Calculated properties

Calculations on rock-salt boron nitride with non-SCC DFTB+LJ (tight binding) (remark: doubtful: it includes the strain energy of another functional's geometry) yield a relative energy vs. the P63/mmc polymorph of 2892 meV per atom.